## one Ir atom on free-standing pristine graphene, at 6% biaxial tension
RPBE on r²SCAN+rVV10 geometries results
remark: the same calculation in r2SCAN+rVV10 missed its lab check
binding strength at the deepest site, measured from the isolated atom (positive if bound): 1.16 eV
energy of the transition state for crossing the sheet, with the free atom as zero: 1.61 eV

## single Ag atom on freestanding graphene with a four-atom vacancy (one C atom and its three neighbours missing)
r²SCAN+rVV10 results
remark: this method missed its lab check
binding strength at the deepest site, measured from the isolated atom (positive if bound): 1.25 eV
energy of the transition state for crossing the sheet, with the free atom as zero: -1.17 eV
adsorption energy at the most stable site relative to bulk Ag, negative if more stable than the bulk: 1.91 eV
energy of the penetration transition state referenced to bulk Ag: 1.99 eV
energy at the global minimum site vs. adatom on the pristine sheet: -0.98 eV
energy at the through-sheet saddle point with respect to an adatom on the defect-free sheet: -0.89 eV

## one Sb atom on a substrate-free 1H-MoS₂ single layer with an isolated S vacancy in the upper atomic plane of S
RPBE on r²SCAN+rVV10 geometries results
remark: the same calculation in r2SCAN+rVV10 missed its lab check
binding strength at the deepest site, measured from the isolated atom (positive if bound): 2.33 eV
energy of the transition state for crossing the sheet, with the free atom as zero: 5.21 eV
energy at the global minimum site vs. adatom on the pristine sheet: -2.53 eV
energy at the through-sheet saddle point with respect to an adatom on the defect-free sheet: 5.01 eV

## single Ru atom on suspended pristine single-layer h-BN, 6% biaxial tension applied
rev-vdW-DF2 on r²SCAN+rVV10 geometries results
remark: the same calculation in r2SCAN+rVV10 missed its lab check
binding strength at the deepest site, measured from the isolated atom (positive if bound): 1.71 eV
energy of the transition state for crossing the sheet, with the free atom as zero: 1.48 eV

## one fluorine atom on defect-free free-standing single-layer hexagonal BN
r²SCAN+rVV10 results
remark: barely checked against measurements
energy released on binding the free atom at its most stable site: 1.63 eV
energy relative to ½ F2 (at its deepest site): -0.79 eV

## one Cd atom on free-standing graphene with a six-atom hole (one ring) whose 6 rim atoms are replaced by N
rev-vdW-DF2 on r²SCAN+rVV10 geometries results
remark: the same calculation in r2SCAN+rVV10 missed its lab check
binding strength at the deepest site, measured from the isolated atom (positive if bound): 1.43 eV
energy at the global minimum site vs. adatom on the pristine sheet: -1.29 eV

## one sodium atom on an unsupported GaS monolayer with one sulfur vacancy on the upper side
rev-vdW-DF2 on r²SCAN+rVV10 geometries results
remark: the same calculation in r2SCAN+rVV10 missed its lab check
binding strength at the deepest site, measured from the isolated atom (positive if bound): 1.71 eV
energy of the transition state for crossing the sheet, with the free atom as zero: 1.43 eV
energy at the global minimum site vs. adatom on the pristine sheet: -0.96 eV
energy at the through-sheet saddle point with respect to an adatom on the defect-free sheet: 2.19 eV

## single W atom on suspended pristine single-layer 1H-WSe₂, 6% biaxial tension applied
rev-vdW-DF2 on r²SCAN+rVV10 geometries results
remark: the same calculation in r2SCAN+rVV10 missed its lab check
binding strength at the deepest site, measured from the isolated atom (positive if bound): 6.31 eV
energy of the transition state for crossing the sheet, with the free atom as zero: -3.54 eV